r²SCAN on HSE06 geometries run on HfZrO4 in Pc, W dopant on a Hf site neighboring a La dopant on a Zr site, polar orthorhombic phase, Hf and Zr in alternate (001) planes, charge -1, spin 1, about C1 symmetry, nucleus: W with 7 O at 1.93 to 2.26 Å, part of the defect and with the most spin (remark: transition-metal guests' couplings missed their lab check; the orbital term is left out, and may be large; the isotropic part lacks core polarization; in a test radical the isotropic part was over 25% off the all-electron value) finished: axial ¹⁸³W hyperfine coupling b (A∥ = a + 2b) = 8.25 MHz